{"formula": "AlMo4Nb8Ti3", "sg": "Pm-3m", "xc": "TPSS", "mean density of states in a window of roughly ±0.4 eV centred on E_F [states/eV per atom]": 1.149}